Simulation summary

Calculations on Ti in solid solution in trigonal V2N (vanadium nitride) in P-31m, no. 162 (rich limits set by the pure elements or spontaneous vacancies, ignoring other compounds) with PBEsol on r2SCAN geometries (remark: the same calculation in r2SCAN missed its lab check; this route is in doubt) yield an equilibrium activation energy of diffusion by V vacancies, from its most stable site (V-rich) of 5.65 eV and an equilibrium activation energy of diffusion by V vacancies, from its most stable site (N-rich) of 3.96 eV.